Calculated properties

tetragonal NbNi9In2 (No. 123) by DFT-r2SCAN => formation energy from the elements -0.1 eV atom⁻¹